Crystal  System  Functional  Remark  Result
a-In-Ga-O (cation ratio In:Ga = 1:1)  In atom (with a share of the trapped electrons; neighbours O at 2.08, 2.23, 2.29 and 2.34 Å; nearest metal In at 2.87 Å; 2.04 Å from the defect) at an O vacancy holding one H (charge -1; as H on metal; the missing O was bonded to 4 In; nearest metals In at 2.0 Å, In at 2.1 Å, In at 2.3 Å, In at 2.4 Å and In at 3.8 Å)  r²SCAN ΔSCF  not checked against measurements; a learned potential made the glass; it may ionize in a larger cell; metals trap two of the electrons, and in HSE06 such forms are almost never as stable as charge +1; without the cell's charged background, about 0.2 eV higher per unit of positive charge  core-level In 3d binding-energy shift (relative to its element's mean in the defect-free film) -0.89 eV
a-In-Zn-O (cation ratio In:Zn = 5:1)  In atom (with a share of the trapped electrons; neighbours O at 2.09, 2.11, 2.16 and 2.19 Å; nearest metal Zn at 2.98 Å; 2.12 Å from the defect) at an O vacancy (charge 0; the missing O was bonded to 3 In and 1 Zn; nearest metals In at 2.1 Å, Zn at 2.1 Å, In at 2.1 Å, In at 2.4 Å and In at 3.8 Å)  LAK ΔSCF on r²SCAN geometries  not checked against measurements; a learned potential made the glass; it may ionize in a larger cell  core-level In 3d binding-energy shift (relative to its element's mean in the defect-free film) -0.42 eV
a-In-Ga-O (cation ratio In:Ga = 3:1)  In atom (neighbours O at 2.12, 2.12, 2.14, 2.14 and 2.18 Å; nearest metal Ga at 3.27 Å; 2.84 Å from the defect) at interstitial H (charge +1; as a hydroxyl; nearest metals In at 2.4 Å, In at 2.6 Å, Ga at 2.8 Å, In at 2.8 Å and In at 3.0 Å)  HSE06 ΔSCF on r²SCAN geometries  not checked against measurements; a learned potential made the glass; includes a lasting rearrangement of the glass; without the cell's charged background, about 0.2 eV higher per unit of positive charge  core-level In 3d binding-energy shift (relative to its element's mean in the defect-free film) 0.01 eV
amorphous In$_{2}$O$_{3}$  In atom (neighbours O at 2.14, 2.17, 2.18, 2.25 and 2.28 Å; H at 1.85 Å; nearest metal In at 3.21 Å; 1.85 Å from the defect) at interstitial H (charge -1; as H on metal; nearest metals In at 1.9 Å, In at 2.8 Å, In at 2.8 Å, In at 3.1 Å and In at 3.5 Å)  HSE06 ΔSCF on r²SCAN geometries  not checked against measurements; a learned potential made the glass; usually not the lowest form at this charge; without the cell's charged background, about 0.2 eV higher per unit of positive charge  core-level In 3d binding-energy shift (relative to its element's mean in the defect-free film) -0.40 eV
amorphous In-Zn oxide (In:Zn = 2:1)  In atom (with a share of the trapped electrons; neighbours O at 2.13, 2.17, 2.19 and 2.33 Å; nearest metal In at 2.98 Å; 3.35 Å from the defect) at interstitial H (charge -1; as a hydroxyl; nearest metals In at 2.4 Å, In at 2.5 Å, Zn at 2.6 Å, In at 2.7 Å and In at 2.8 Å)  LAK ΔSCF on r²SCAN geometries  not checked against measurements; a learned potential made the glass; it may ionize in a larger cell; metals trap two of the electrons, and in HSE06 such forms are almost never as stable as charge +1; includes a lasting rearrangement of the glass; without the cell's charged background, about 0.2 eV higher per unit of positive charge  core-level In 3d binding-energy shift (relative to its element's mean in the defect-free film) -0.28 eV
model 2 of an amorphous SiO$_{2}$ film on amorphous InGaZnO$_{4}$  In atom (bonded to 5 O at 2.07 to 2.26 Å and 1 Cl at 2.61 Å; bonded to the added Cl; 1.8 Å into the amorphous InGaZnO4 from the interface) at an O vacancy with added 2 Cl (charge 0; 1.9 Å into the amorphous InGaZnO4 from the interface) in a stack  HSE06 ΔSCF  atoms' shifts narrowly missed their lab check; one small model of the interface; includes a wider rearrangement of the stack  core-level In 3d binding-energy shift (relative to the mean line inside the amorphous InGaZnO4 without the defect) 0.73 eV
a-In-Zn-O (cation ratio In:Zn = 1:1)  In atom (with a share of the trapped electrons; neighbours O at 2.16, 2.18, 2.23, 2.24 and 2.25 Å; nearest metal Zn at 2.92 Å; 1.94 Å from the defect) at an O vacancy with one H 3.4 Å away (charge -1; as H on metal; the missing O was bonded to 3 In and 1 Zn; the metals nearest to the vacant site are Zn at 1.6 Å, In at 1.9 Å, In at 1.9 Å, In at 2.8 Å and In at 3.4 Å)  LAK ΔSCF on r²SCAN geometries  not checked against measurements; a learned potential made the glass; it may ionize in a larger cell; metals trap two of the electrons, and in HSE06 such forms are almost never as stable as charge +1; without the cell's charged background, about 0.2 eV higher per unit of positive charge  core-level In 3d binding-energy shift (relative to its element's mean in the defect-free film) -0.74 eV
a-In-Ga-O (cation ratio In:Ga = 2:1)  In atom (neighbours O at 2.04, 2.06, 2.09, 2.17 and 2.54 Å; nearest metal Ga at 3.10 Å; 2.18 Å from the defect) at an O vacancy (charge +2; the missing O was bonded to 4 In; nearest metals In at 2.1 Å, In at 2.2 Å, In at 2.4 Å, In at 2.7 Å and In at 3.2 Å)  HSE06 ΔSCF on r²SCAN geometries  not checked against measurements; a learned potential made the glass; without the cell's charged background, about 0.2 eV higher per unit of positive charge  core-level In 3d binding-energy shift (relative to its element's mean in the defect-free film) 0.39 eV